Simulation summary

1. tetragonal AcAgOSe in P4/nmm, No. 129, +1.5% biaxial strain in the (110) plane: DFT-PBEsol volume 20.8 Å³/atom
2. orthorhombic YSc₂GaN₄ in Pmmm, No. 47: DFT-PBEsol formation energy -1.45 eV/atom
3. tetragonal Cr₅Al₄Si in P4/mmm, No. 123: SevenNet-0 (machine-learned potential) formation energy -0.23 eV/atom
4. monoclinic Zr₂TaCN in C2, No. 5: MACE-MPA-0 (machine-learned potential) lowest optical phonon at the zone centre (negative if imaginary) 105.4 cm⁻¹
5. tetragonal Ba₂Ca₂BiTe₂Br in I4/mmm, No. 139: hybrid DFT (HSE06) density 4.792 g/cm³, mean distance to the nearest neighbour 3.277 Å, lattice constant a 6.692 Å, lattice constant c 13.91 Å, mean distance from Ba to its 6 nearest neighbours 3.390 Å, mean distance from Ca to its 6 nearest neighbours 3.401 Å
6. tetragonal BaRh₂AsP in I4mm, No. 107: HISS density of states within about 0.2 eV of the Fermi level 0.384 states/eV per atom
7. tetragonal CdIn₂SnN₄ in I4̄2m, No. 121: HSEsol theoretical band gap 0.60 eV
8. monoclinic PbCdSn₂Te₄ in C2/m, No. 12: PET-OMat-S (machine-learned potential) (remark: without LO-TO splitting) highest zone-center phonon frequency 109 cm-1
9. RbLiCdS2 in P3m1, on the lattice of CsLiCdS2: MS1 theoretical smallest direct gap 1.982 eV
10. cubic In₄Ni₄BiSb₃ in P4̄3m, No. 215: PBEsol+DMFT theoretical band gap 0.00 eV
11. orthorhombic Ti₃Zn₂Cd in Cmmm, No. 65, on the lattice of Ti3Zn2Ga: DFT (LDA) density of states within about 0.2 eV of the Fermi level 1.172 states/eV per atom, largest spin moment on one atom 0.000 μB
12. tetragonal LuCoIrGe₂ in I4̄m2, No. 119: r²SCAN-L formation energy -0.57 eV/atom
13. ScPdAg in I4mm: DFT-PBEsol formation energy -0.60 eV/atom
14. trigonal Ga₄N₃As in P3m1, No. 156, +3% biaxial strain in the (10-10) plane: r²SCAN+D3(BJ)-ATM (remark: doubtful) energy relative to the unstrained cell 19.11 meV/atom
15. orthorhombic Ga₃SeP₂ in Immm, No. 71: DFT (r2SCAN) elastic Debye temperature 408.1 K
16. rhombohedral SrIrZnGa in R3m, No. 160: PET-OMat-S (machine-learned potential) formation energy -0.39 eV/atom
17. tetragonal AgPd in I4₁/amd, No. 141: WC volume 15.7 Å³/atom
18. tetragonal La₆MnZnN₂ in I4/mmm, No. 139, -1.2% biaxial strain in the (110) plane: vdW-DF2 density of states within about 0.2 eV of the Fermi level 0.959 states/eV per atom, spin polarisation near the Fermi level -6.85 %, largest spin moment on one atom 3.640 μB
19. ScWN3 in Pmc21: PET-MAD-S 1.6 (machine-learned potential) lowest optical phonon at the zone centre (negative if imaginary) 91.16 cm⁻¹
20. tetragonal NbMo₂Pt in P4/mmm, No. 123: DFT (r2SCAN) density 12.44 g/cm³, mean distance to the nearest neighbour 2.751 Å, lattice constant a 3.890 Å, lattice constant c 4.231 Å, mean distance from the Mo site to its 12 nearest neighbours 2.833 Å
21. tetragonal Ga₂AlAsSb₂ in I4̄m2, No. 119, -2% uniaxial strain along [110]: DFT (r2SCAN) (remark: without LO-TO splitting) highest zone-center phonon frequency 278 cm-1
22. GeFBr in C2/m: r²SCAN+rVV10 mean distance from the F site to its 3 nearest neighbours 2.320 Å
23. monoclinic Zn₂SnTe₂Se₂ in P2, No. 3, at 4 GPa: PET-MAD-S 1.6 (machine-learned potential) volume 26.5 Å³/atom
24. Sn2O3 in R-3, +2.4% biaxial strain in the (0001) plane: r²SCAN+rVV10 mean in-plane stress, positive in tension 4.487 GPa